First-principles data

Formula; Symmetry; Theory; Self-trapping energy for holes [eV]; Self-trapped hole level depth [eV]
double perovskite Sr₂AlTaO₆; -; DFT (r2SCAN); 0.25; 1.13
SrO; P6₃/mmc, no. 194; DFT (r2SCAN); 0.22; 1.00